Calculated properties

1. Sr2CoFeO6 (strontium cobalt iron oxide) (I4/mmm): r²SCAN+U magnitude of the Co quadrupole coupling constant 100 MHz, highest-frequency Co NQR line 21.5 MHz, electric field gradient (EFG) Vzz at iron nuclei 4.15 ×10²¹ V/m², EFG asymmetry parameter η at the Fe site 0.00